First-principles data

crystal & space group & case & functional & remark & formation enthalpy [eV/atom] & experiment \\
\hline
GeSe2 & P41212 & - & r2SCAN meta-GGA & - & -0.2 & GeSe2 (phase not stated): formation enthalpy -93.2 kJ/mol (298.15 K) \\
copper aluminum sulfide & Pmn21, No. 31 & - & HSE06 hybrid DFT & doubtful: it includes the strain energy of another functional's geometry & -0.9 & - \\
Ag3In2 & Fddd, No. 70 & - & SevenNet-0 (machine-learned potential) & - & 0.0 & - \\
chalcopyrite LGSe & - & - & HSE06 hybrid DFT & doubtful: it includes the strain energy of another functional's geometry & -1.0 & - \\
Sc2Sb2Se3Te3 & Imm2, No. 44 & - & GGA-PBEsol & - & -0.6 & - \\
Hf2IrSi2 & P4/mbm, No. 127 & - & r2SCAN meta-GGA & - & -1.1 & - \\
YReNi4 & F-43m & - & rMS-RPBEl & - & 0.0 & - \\
TiPt9Cu2 & I4/mmm & I4/mmm order with 56% unlike pairs & GGA-PBEsol & - & -0.4 & - \\
CsBe4P3 & P4/mmm, No. 123 & - & RPA@r2SCAN & - & -0.5 & - \\
Ti6TlInN2 & P4/mmm, No. 123 & - & WC & doubtful: it includes the strain energy of another functional's geometry & -1.0 & - \\
LiMg2La & Fm-3m, No. 225 & - & r2SCAN meta-GGA & - & 0.0 & - \\
Na2HgSiSe3Te & Cm, No. 8 & - & HSE06 hybrid DFT & doubtful: it includes the strain energy of another functional's geometry & -0.7 & - \\